Computed values

monoclinic Si2H2Cl4 (space group P21/c), at 4 GPa by r2SCAN+D3(BJ) => lowest optical-branch frequency at the BZ center (negative for an imaginary mode) 55.22 cm⁻¹
orthorhombic In2TiN3 (space group Cmmm) by DFT-PBEsol => lowest optical-branch frequency at the BZ center (negative for an imaginary mode) -126.1 cm⁻¹
cubic BaPtSn (space group P213) by PET-MAD-S 1.6 (machine-learned potential) => lowest optical-branch frequency at the BZ center (negative for an imaginary mode) 42.83 cm⁻¹
Ba2AuN (space group R3m) by DFT-PBEsol => lowest optical-branch frequency at the BZ center (negative for an imaginary mode) 54.46 cm⁻¹
cubic PuRh3 (space group Pm-3m) by DFT-HSE06 => lowest optical-branch frequency at the BZ center (negative for an imaginary mode) 112.0 cm⁻¹
Co2PtPdSi2 (space group P-4m2) by DFT-PBEsol => lowest optical-branch frequency at the BZ center (negative for an imaginary mode) 111.4 cm⁻¹
orthorhombic YIn3AlN5 (space group Imm2) by SevenNet-l3i5 (machine-learned potential) => lowest optical-branch frequency at the BZ center (negative for an imaginary mode) 67.89 cm⁻¹
monoclinic SnGa4Te7 (space group Pc) by MACE-MPA-0+D3(BJ) (machine-learned potential) => lowest optical-branch frequency at the BZ center (negative for an imaginary mode) 12.98 cm⁻¹
Cu5Ir (space group Amm2) by PET-OMat-S (machine-learned potential) => lowest optical-branch frequency at the BZ center (negative for an imaginary mode) 71.11 cm⁻¹
YNi2Cd (space group P63/mmc) by PET-OMat-S (machine-learned potential) => lowest optical-branch frequency at the BZ center (negative for an imaginary mode) 77.95 cm⁻¹
monoclinic Sr2GeTe4 (space group P21/m) by PET-OMat-S (machine-learned potential) => lowest optical-branch frequency at the BZ center (negative for an imaginary mode) -39.87 cm⁻¹
Hf2CN4 (space group P-3m1) by PET-OMat-S+D3(BJ) (machine-learned potential) => lowest optical-branch frequency at the BZ center (negative for an imaginary mode) 116.4 cm⁻¹
orthorhombic Pt3Co2 (space group Cmmm) by DFT-PBEsol => lowest optical-branch frequency at the BZ center (negative for an imaginary mode) 77.62 cm⁻¹
tetragonal BiSbOS2 (space group P4/nmm) by rev-vdW-DF2 => lowest optical-branch frequency at the BZ center (negative for an imaginary mode) -120.3 cm⁻¹
Pd2CuSn (space group P4/mmm) by optB88-vdW => lowest optical-branch frequency at the BZ center (negative for an imaginary mode) 77.48 cm⁻¹
tetragonal MgPbZn2Se4 (space group I-42m) by DFT-PBEsol => lowest optical-branch frequency at the BZ center (negative for an imaginary mode) 41.85 cm⁻¹